DFT results

Calculations on SnSi [P63mc] with HSE06+D3 yield a calculated electronic band gap of 0.81 eV.
Calculations on SnKF3 [Pnma] with HSE06 yield a calculated electronic band gap of 4.36 eV.
With HSE06, we obtain for hexagonal Rb3Sb a calculated electronic band gap of 0.65 eV. Measurements on Rb3Sb (cubic, Li3Bi type, Fm-3m) find a band gap of 1.0 eV (p-type).
With HSE06, we obtain for MgRbBO3 [P2_13] a calculated electronic band gap of 6.28 eV.
Calculations on MgDy2O2Cl4 [R-3m] with r2SCAN+rVV10 (remark: 4f levels left out) yield a calculated electronic band gap of 4.76 eV.
Calculations on TiClF3 [I4mm] with HSE06 yield a calculated electronic band gap of 2.90 eV.
With HSE06, we obtain for ZrRb2O3 [C2/m] a calculated electronic band gap of 5.01 eV.
Calculations on CaAgSb [Pnma] with HSE06 yield a calculated electronic band gap of 0.53 eV.